r²SCAN, contact part run on Ca2FePdO6 in P21/c finished: Fermi-contact part of the iron hyperfine field (HFF) = 19.1 T